Computed values

Ta3TiC2Sn2 [P3m1], (11-20) surface, 8.0 Å film | PBEsol | surface energy σ: 2.25 J m-2
tetragonal Ag2AlBO4 (100) [I-4], 12.0 Å thin film | r2SCAN | surface energy σ: 1.55 J m-2